{"formula": "orthorhombic In3AlF6 (indium aluminum fluoride)", "sg": "Fmmm, no. 69", "xc": "r2SCAN shifted to the HSE06 gap", "refractive index n along [100] at λ = 589 nm": 3.74, "refractive index along the b axis at 589 nm": 2.08, "n_c(589 nm)": 2.23}
{"formula": "hexagonal BaCuGe (barium copper germanide)", "sg": "P-6m2, no. 187", "xc": "r2SCAN", "L* (CIELAB colour)": 83, "a*": -10, "color parameter b*": 33, "chroma C*": 35}